DFT results

We ran r2SCAN and r2SCAN+rVV10 on NdSe2 (P21/c) and found that its high-frequency relative permittivity is 12.7, its ionic dielectric constant ε_ion is 19.3, its refractive index (RI) is 3.57, its linear birefringence is 1.167, its below-gap reflectance is 0.316 and its α_e is 14.1 Å³ per formula unit.
We ran r2SCAN meta-GGA on O6PdSrW (P312) (temp. 600 K) and found that its median mean free path of heat carriers is 8.9 nm, its median v_g of heat-carrying phonons is 2.4 km s⁻¹ and its median lifetime of heat-carrying phonons is 3.7 ps.
When O6Ru2Sr (P63/mcm) (temp. 300 K) is calculated with r2SCAN meta-GGA, the κ_L is 7.5 W/(m·K), the isotope-pure lattice thermal conductivity (LTC) is 7.6 W/(m·K), the κ_ph with boundary scattering for 100 nm grains is 5.2 W/(m·K), the phonon thermal diffusivity is 3.3 mm²/s, the constant-volume heat capacity is 2.29 MJ/(m³ K) and the heat-capacity-weighted anharmonic linewidth-to-frequency ratio in percent is 1.3.
When Nd2MgSnO6 (P21/c) (at 600 K) is calculated with r2SCAN meta-GGA, the κ_L is 2.6 W/(m·K), the isotope-pure lattice thermal conductivity (LTC) is 2.6 W/(m·K), the κ_ph with boundary scattering for 100 nm grains is 2.1 W/(m·K), the phonon thermal diffusivity is 0.86 mm²/s, the constant-volume heat capacity is 3.07 MJ/(m³ K) and the heat-capacity-weighted anharmonic linewidth-to-frequency ratio in percent is 5.1.
We ran r2SCAN + spin-orbit coupling on electrons as charge carriers in C2CsN5 (C2/c) (remark: The electrons are so heavy that they may hop rather than move in bands, which the calculation assumes) and found that its highest power factor normalised by the relaxation time at 300 K is 7.6 ×10¹⁰ W/(m K² s), its highest power factor normalised by the relaxation time at 600 K is 9.3 ×10¹⁰ W/(m K² s) and its highest power factor normalised by the relaxation time at 900 K is 10 ×10¹⁰ W/(m K² s).
We ran r2SCAN meta-GGA on rock-salt SnAs (Fm-3m) and found that its high-energy cut-off of the phonon spectrum is 19 meV.
We ran r2SCAN meta-GGA on CaO3Sr2 (Fddd) (temp. 600 K) and found that its cubic anharmonic force as a percentage of the harmonic force at classical thermal displacements is 21 and its percent 4-phonon contribution to τ⁻¹ of heat-carrying phonons is 12.
We ran r2SCAN meta-GGA on B2Fe5P (I4/mcm) and found that its iron phonon band centre is 225 1/cm, its boron phonon band centre is 544 1/cm and its phosphorus phonon band centre is 316 1/cm.